When Au$_{i}$ in 3C-silicon carbide in F-43m (charge state +1) is calculated with r2SCAN, the Au-C bond length (2 nearest C atoms) is 2.05 angstrom, the radial force constant k$_r$ between Au and each of its 2 nearest C neighbours is 13.8 eV/Å², the d$_{NN}$(Au–Si) is 2.25 angstrom, the bond-stretching force constant k between Au and its nearest Si neighbor is 12.2 eV/Å², the Au–C distance (3rd to 4th nearest C atoms) is 2.43 angstrom and the radial force constant per pair for the 3rd to 4th shortest Au–C distances is 2.5 eV/Å².